Simulation summary

[DFT-r2SCAN] LaCuOSe (space group P4/nmm), (102) surface, ending in CuO over Se, from the bulk band edges: CBM depth below vacuum = 2.07 eV
[DFT-r2SCAN] Ge1 O8 Y4 (space group #62), (1 1 0) slab, top layer O, then YO, O and 2 O: filled surface-state level above E_v = 1.06 eV, surface LUMO depth below the bulk conduction band minimum = 1.24 eV, direction-averaged surface stress (tensile positive) = 0.2 N/m
[PBE0] monoclinic hafnia, Ba incorporated on the Hf sublattice complexed with Ca incorporated on the Hf sublattice (Ba_Hf–Ca_Hf) (remark: the host may rearrange around Ba_Hf–Ca_Hf(-2)): metastable triple acceptor level (2−/3−) above E_v = 2.75 eV
[r2SCAN+rVV10 with HSE06 band edges] Al1 In1 Te3 (space group #9): p-type Fermi-level pinning energy relative to the valence band maximum = -0.11 eV, n-type Fermi-level limit below the conduction band edge = 0.07 eV
[DFT-r2SCAN] CFTS (space group #111), (1 1 1) slab, top layer 3 S, then S: work function Φ = 6.00 eV
[r2SCAN with HSE06 band edges] Al17 N3 O21 (space group #1), N-on-Al antisite (N_Al), at (0.74, 0.37, 0.51), Wyckoff 1a (remark: further charges may be stable): spectral width of the emission at T = 300 K (h⁺ capture, initial q = -1) = 0.96 eV
[DFT-HSE06] Ge4Te3S (space group P2/c), (10-1) surface, ending in Ge4Te3S over Ge4Te3S, from the bulk band edges: ionisation energy = 4.27 eV
[r2SCAN+U] Ba2 Cr1 O4 (space group #62), (0 0 1) slab, top layer Ba, then 2 O: magnetization integrated within the sphere around each topmost Cr atom = 1.47 Bohr magnetons
[r2SCAN+rVV10 with HSE06 band edges] Ba1 Ge1 S4 Si1 (space group #11), La incorporated on the Ba sublattice (La_Ba), at the allowed chemical potentials that minimize its formation energy (remark: further charges may be stable): formation energy at the VBM for charge state +1 = -0.83 eV
[DFT-HSE06] betaII-lithium manganese silicate, (0 1 0) slab, top layer Li2O2, then MnSiO, from the bulk band edges: CBM depth below vacuum = 1.06 eV
[r2SCAN+rVV10] Nb2 S11 Tl4 (space group #2), (0 0 1) slab, top layer S, then Tl: computed surface gap = 1.31 eV
[r2SCAN+U] Mn1 O2 Rb1 (space group #2), (0 1 0) slab, top layer Rb, then Rb and 3 O: specific surface energy = 0.31 J/m^2
[DFT-r2SCAN] SrAl2S4 (space group Cccm), (011) surface, ending in 2 S over Al, from the bulk band edges: ionisation energy = 6.94 eV
[r2SCAN+rVV10] AgInTe0.5S1.5 (space group I-42d), random alloy: average nearest-neighbor distance d(Ag–Te) = 2.79 angstrom, average nearest-neighbor distance d(Ag–S) = 2.55 angstrom, average nearest-neighbor distance d(In–Te) = 2.76 angstrom, average nearest-neighbor distance d(In–S) = 2.49 angstrom
[r2SCAN with HSE06 band edges] LaInS3 (space group Pnma), In vacancy (remark: further charges may be stable): transition level (1+/1−) above E_v = 0.85 eV, transition level (1+/1−) below E_c = 0.94 eV, transition level (1−/3−) above E_v = 1.23 eV, transition level (1−/3−) below E_c = 0.56 eV
[r2SCAN with HSE06 band edges] K3 O3 S1 V1 (space group #11), H interstitial defect (H_i), at the allowed chemical potentials that minimize its formation energy: formation energy at the VBM for charge state +1 = -1.11 eV, formation energy at the VBM for charge state 0 = 1.53 eV, formation energy at the VBM for charge state -1 = 5.36 eV
[r2SCAN with HSE06 band edges] Cu1 Hf1 S4 Sc1 (space group #74), Hf-on-Sc antisite (Hf_Sc), at the allowed chemical potentials that minimize its formation energy (remark: further charges may be stable; Its formation energy is below zero at every Fermi level, so either the crystal takes up this defect in bulk, or a competing phase that would limit it isn't listed): formation energy (E_F = E_g/2) = -0.65 eV
[DFT-HSE06] Ag3 S4 Sb1 (space group #31), (0 1 0) slab, top layer 2 S, then 2 Ag, from the bulk band edges: CBM depth below vacuum = 5.02 eV
[DFT-r2SCAN] Y0.75In0.25TaO4 (space group #13), chemically disordered alloy: atomic volume = 12.4 Å³/atom
[DFT-r2SCAN] Pt3 Ta1 (space group #59), (1 0 0) slab, top layer Pt3 Ta1, then Pt3 Ta1: specific surface energy = 2.00 J/m^2
[r2SCAN with HSE06 band edges] Ca3TeO6 (space group P21/c), O vacancy, site 4e at 0.17 0.18 0.45, in the growth that favours it most (remark: further charges may be stable): formation energy at the VBM for charge state +2 = -3.19 eV, formation energy at the VBM for charge state +1 = -0.69 eV, formation energy at the VBM for charge state 0 = 1.69 eV
[r2SCAN+rVV10] triclinic iridium ditelluride (space group #2): heat of formation = -0.31 eV atom⁻¹
[r2SCAN with HSE06 band edges] γ-dicalcium silicate (space group #62), As incorporated on the Si sublattice (As_Si), at the allowed chemical potentials that minimize its formation energy: formation energy at the VBM for charge state +1 = -2.90 eV, formation energy at the VBM for charge state 0 = 1.37 eV, formation energy at the VBM for charge state -1 = 4.85 eV
[DFT-r2SCAN] RbSm(CO3)2 (space group C2/c), (110) surface, ending in O over Rb (remark: 4f levels left out): filled surface-state level above E_v = 0.64 eV, direction-averaged surface stress (tensile positive) = 0.8 N/m
[r2SCAN with HSE06 band edges] Ca1 F1 N1 Sr1 (space group #160), Li incorporated on the Ca sublattice (Li_Ca), at the allowed chemical potentials that minimize its formation energy (remark: further charges may be stable): formation energy at the VBM for charge state 0 = 1.69 eV, formation energy at the VBM for charge state -1 = 2.47 eV
[r2SCAN+rVV10] Te3 V1 (space group #63): atomic volume = 25.2 Å³/atom
[DFT-HSE06] yttrium metaborate (space group #72), vanadium incorporated on the Y sublattice: donor level (1+/0) above E_v = 0.83 eV, donor ionization energy (1+/0) = 6.10 eV, acceptor ionization energy (0/1−) = 3.33 eV, acceptor level (0/1−) below E_c = 3.60 eV
[r2SCAN+rVV10] Bi1 In1 Te2 (space group #166), (10-11) slab, top layer a half layer of In, then Te: direction-averaged surface stress (tensile positive) = 0.3 N/m
[DFT-r2SCAN] As4 Cu6 S12 Zn3 (space group #146), hole self-trapping (remark: no self-trapped carrier was found): self-trapping energy = 0.00 eV
[DFT-HSE06] Cd1 Cu2 S1 Se3 Si1 (space group #8), (0 1 0) slab, top layer Cu, then Se, from the bulk band edges: ionisation energy = 6.02 eV
[DFT-r2SCAN] C4 Ga1 V8 (space group #12), (0 0 1) slab, top layer a half layer of Ga, then V: specific surface energy = 2.51 J/m^2
[r2SCAN with HSE06 band edges] niobium dioxide (space group #14), Nb vacancy (V_Nb), at the allowed chemical potentials that minimize its formation energy: formation energy (E_F = E_g/2) = 1.26 eV